DFT results

| Crystal | System | Functional | Remark | Result |
|---|---|---|---|---|
| O vacancy with added H and F near the interface of amorphous HfO2 on amorphous InGa3Zn2O8 | 0.7 Å from interface 1 on the amorphous InGa3Zn2O8 side | HISS | one site in one model; the passivant doesn't stay bonded at the defect; not checked against measurements | binding energy (positive if bound) relative to a free H atom and a free F atom (charge 0 before and after) 7.07 eV; binding energy (positive if bound) relative to a free H atom and a free F atom (Fermi level at the CBM of amorphous InGa3Zn2O8) 7.07 eV |
| gaseous NbFCl | name: chlorofluoroniobium | CCSD(T)//ωB97X-D3(BJ) | not checked against measurements; a ground state's spin is unsure | adiabatic electron affinity (EA_a) 1.23 eV; vertical electron detachment energy of the anion 1.26 eV |